DFT results

Q: What does DFT-r2SCAN give for orthorhombic Pt4Zn2InGa in Amm2 (remark: doubtful: the cell and its end members may not have kept one structure)?
A: The energy of mixing ΔE_mix (reference states: Pt4Zn3Ga and Pt4In3Ga, both in space group I4/mmm) is 27.44 meV/atom.